Simulation summary

When a Ga atom (bonded to 4 O; 3.71 Å from the defect) at interstitial H (charge -1; as a hydroxyl; nearest metals Zn at 2.5 Å, Zn at 2.5 Å, Zn at 2.8 Å, Zn at 2.9 Å and Ga at 3.0 Å) in a-Ga-Zn-O (cation ratio Ga:Zn = 1:5) is calculated with r2SCAN (remark: not checked against measurements; a learned potential made the glass; metals trap two of the electrons, and in HSE06 such forms are almost never as stable as charge +1; includes a lasting rearrangement of the glass; without the cell's charged background, about 0.2 eV higher per unit of positive charge; with the core hole its sign may differ), the Ga 1s binding energy shift without final-state effects, relative to the Ga average in the defect-free film is -0.08 eV and the initial-state chemical shift of the Ga 1s XPS binding energy from the same atom's defect-free value is 0.14 eV.

When a Ga atom (bonded to 4 O; 2.77 Å from the defect) at interstitial H (charge -1; as H on metal; nearest metals Ga at 1.7 Å, Ga at 1.8 Å, Ga at 2.8 Å, Ga at 3.0 Å and Ga at 3.6 Å) in a-Ga-Zn-O (cation ratio Ga:Zn = 5:1) is calculated with r2SCAN (remark: not checked against measurements; a learned potential made the glass; usually not the lowest form at this charge; includes a lasting rearrangement of the glass; without the cell's charged background, about 0.2 eV higher per unit of positive charge; with the core hole its sign may differ), the Ga 1s binding energy shift without final-state effects, relative to the Ga average in the defect-free film is 0.11 eV and the initial-state chemical shift of the Ga 1s XPS binding energy from the same atom's defect-free value is -0.10 eV.

When a Ga atom (bonded to 5 O; to 4 O without the defect; 3.66 Å from the defect) at an O vacancy (charge +2; the missing O was bonded to 1 In and 2 Ga; nearest metals In at 2.4 Å, Ga at 2.9 Å, In at 3.3 Å, Ga at 3.4 Å and Ga at 3.5 Å) in a-In-Ga-O (cation ratio In:Ga = 1:1) is calculated with r2SCAN (remark: not checked against measurements; a learned potential made the glass; includes a lasting rearrangement of the glass; without the cell's charged background, about 0.2 eV higher per unit of positive charge; with the core hole its sign may differ), the Ga 1s binding energy shift without final-state effects, relative to the Ga average in the defect-free film is 0.11 eV and the initial-state chemical shift of the Ga 1s XPS binding energy from the same atom's defect-free value is 0.22 eV.

When a Ga atom (neighbours O at 1.88, 1.92, 1.93 and 1.94 Å; H at 1.69 Å; nearest metal Ga at 2.80 Å; 1.69 Å from the defect) at an O vacancy holding one H (charge +1; as H on metal; the missing O was bonded to 4 Ga; nearest metals Ga at 1.9 Å, Ga at 2.1 Å, Ga at 2.5 Å, Ga at 2.7 Å and Ga at 3.0 Å) in a-In-Ga-O (cation ratio In:Ga = 1:5) is calculated with r2SCAN (remark: not checked against measurements; a learned potential made the glass; the structure isn't a minimum in HSE06; includes a lasting rearrangement of the glass; without the cell's charged background, about 0.2 eV higher per unit of positive charge; with the core hole its sign may differ), the Ga 1s binding energy shift without final-state effects, relative to the Ga average in the defect-free film is 0.04 eV and the initial-state chemical shift of the Ga 1s XPS binding energy from the same atom's defect-free value is 0.13 eV.

We ran r2SCAN on a Ga atom (bonded to 4 O; 3.85 Å from the defect) at interstitial H (charge -1; as a hydroxyl; nearest metals Ga at 2.4 Å, Ga at 2.4 Å, Ga at 2.6 Å, Ga at 2.6 Å and Ga at 2.6 Å) in Ga<sub>2</sub>O<sub>3</sub> (amorphous) (remark: not checked against measurements; a learned potential made the glass; metals trap two of the electrons; includes a lasting rearrangement of the glass; without the cell's charged background, about 0.2 eV higher per unit of positive charge; with the core hole its sign may differ) and found that its Ga 1s binding energy shift without final-state effects, relative to the Ga average in the defect-free film is 0.02 eV and its initial-state chemical shift of the Ga 1s XPS binding energy from the same atom's defect-free value is -0.10 eV.